Simulation summary

Compound & Symmetry & Functional & Remark & Result \\
\hline
SrCaMgSbAs & Cmc2$_{1}$ & r2SCAN and r2SCAN+rVV10 & signs depend on the cell's orientation & electronic term of the EO tensor element r$_{33}$ 0.81 pm/V; electronic term of the EO tensor element r$_{51}$ 1.13 pm/V; electronic term of the EO tensor element r$_{23}$ -0.14 pm/V; electronic term of the EO tensor element r$_{13}$ 1.08 pm/V; electronic term of the EO tensor element r$_{42}$ -0.14 pm/V \\
Ag$_{3}$NbSe$_{4}$ & P-43m & r2SCAN and r2SCAN+rVV10 & signs depend on the cell's orientation & electronic term of the EO tensor element r$_{41}$ 0.52 pm/V \\
InGa$_{7}$N$_{8}$ & Cm & DFT-r2SCAN & signs depend on the cell's orientation & electronic term of the EO tensor element r$_{11}$ -0.36 pm/V; electronic term of the EO tensor element r$_{21}$ 0.21 pm/V; electronic term of the EO tensor element r$_{31}$ 0.22 pm/V; electronic term of the EO tensor element r$_{62}$ 0.21 pm/V; electronic term of the EO tensor element r$_{53}$ 0.21 pm/V; electronic term of the EO tensor element r$_{42}$ 0.20 pm/V \\
Cu$_{2}$InAlTe$_{4}$ & I-4 & r2SCAN and r2SCAN+rVV10 & signs depend on the cell's orientation & electronic term of the EO tensor element r$_{63}$ -3.76 pm/V; electronic term of the EO tensor element r$_{41}$ -3.86 pm/V; electronic term of the EO tensor element r$_{13}$ 0.77 pm/V; electronic term of the EO tensor element r$_{51}$ 0.79 pm/V \\